First-principles data

AMSET without the carriers' screening of phonons (r2SCAN's bands fitted to HSE06's, with spin-orbit coupling) run on CuLaSTe [P21/c] finished: polar optical phonon (POP) fraction of intrinsic hole scattering at 600 K = 99 %, best-to-worst-axis S²σ ratio at 600 K from AMSET, at the hole concentration that maximises the best-axis S²σ = 1.7, doping-optimised p-type AMSET power factor along the most favourable axis at 600 K = 10.9 μW/(cm K²), σ (p = 10¹⁹ cm⁻³, 600 K, AMSET) = 31 S/cm, AMSET-calculated mobility at 600 K for a hole concentration of 10¹⁹ cm⁻³ = 19 cm²/(V s)
Boltzmann equation in r2SCAN run on K2BeSnTe4 [I-42m] finished: Wigner coherence term as a fraction of the total lattice thermal conductivity at 300 K (r2SCAN, Boltzmann transport) = 6.65 %, ratio of maximum to minimum directional lattice thermal conductivity at 300 K from the Boltzmann transport equation with the r2SCAN functional = 3.14, lattice thermal conductivity along the least conductive direction at 300 K (BTE, r2SCAN) = 0.66 W m⁻¹ K⁻¹, mean ratio of phonon line width to phonon frequency at 300 K (DFT-BTE, r2SCAN) = 3.00 %, BTE-calculated mean phonon thermal conductivity κph at 300 K using the r²SCAN functional = 1.13 W m⁻¹ K⁻¹